Formula & Space group & Case & Functional & Calculated band gap [eV] \\
\hline
Cs2TiF6 (caesium hexafluorotitanate) & P-3m1, #164 & biaxially strained by +1.5% in the (0001) plane & r2SCAN+rVV10 & 5.51 \\